Computed values

Calculations on NbN [#225] (shear plane (110), shear direction [1-10], remaining stresses zero) with r2SCAN meta-GGA (remark: in r2SCAN the structure is unstable, or nearly so, even before it's strained) yield a distance between the Nb-N neighbours that the load stretches most (at 0% shear strain) of 2.206 Å, a distance between the Nb-N neighbours that the load stretches most (at 1.4% shear strain) of 2.222 Å, a distance between the Nb-N neighbours that the load stretches most (at 3.5% shear strain) of 2.247 Å, a distance between the Nb-N neighbours that the load stretches most (at 7% shear strain) of 2.294 Å, a distance between the Nb-N neighbours that the load stretches most (at 10.5% shear strain) of 2.348 Å and a distance between the Nb-N neighbours that the load stretches most (at 14% shear strain) of 2.407 Å.